First-principles data

the reaction Ir(EtCp)(chd)* → Ir(cyclo[C(CHCH3)CHCHCHCH])(chd)* + H* on Ir(211) precovered with 5.5 H per nm², 1.82 nm² cell, chd: 1,3-cyclohexadiene by r2SCAN+rVV10//rev-vdW-DF2 (remark: the same calculation in rev-vdW-DF2 missed its lab check on clean surfaces' barriers) → energy of the transition state relative to the gas-phase reactant -3.59 eV
elementary step CH₃CH₂OH* → CH₃CHOH* + H* on Mo(110) precovered with 2.3 cyclopentadienyl groups per nm², slab cell with a surface area of 1.75 nm² by rev-vdW-DF2 (remark: this method missed its lab check on clean surfaces' barriers; any barrier to entering the layer is left out) → energy of the transition state relative to the gas-phase reactant 0.02 eV
reaction Rh(CH2CHCHCH2)(Cp)* → Rh(cyclo[CCHCHCHCH])(CH2CHCHCH2)* + H* on Rh(111) precovered with 10.2 O per nm², slab cell with a surface area of 1.57 nm² by optB88-vdW//rev-vdW-DF2 (remark: the same calculation in rev-vdW-DF2 missed its lab check on clean surfaces' barriers; only an estimate, as no saddle converged) → energy of the transition state relative to the gas-phase reactant -0.82 eV, energy of the transition state less that on the clean surface, both relative to the gas 1.41 eV
reaction Ti(CH3)2Cp2* → Ti(CH2)(CH3)Cp2* + H* on Si-terminated C54-TiSi2(111) precovered with 2.8 (Cp) per nm², slab cell with a surface area of 1.82 nm² by optB88-vdW//rev-vdW-DF2 (remark: the same calculation in rev-vdW-DF2 missed its lab check on clean surfaces' barriers; the layer rearranges into a higher form than its reference, and a lower one may exist; any barrier to entering the layer is left out) → energy of the transition state relative to the gas-phase reactant 0.11 eV
the reaction (CH3)2NNH2* → CH3N(CH2)NH2* + H* on Ru(0001) precovered with 5.9 CH3 per nm², 1.02 nm² cell by r2SCAN+rVV10//rev-vdW-DF2 (remark: the same calculation in rev-vdW-DF2 missed its lab check on clean surfaces' barriers; any barrier to entering the layer is left out) → energy of the transition state relative to the gas-phase reactant -0.64 eV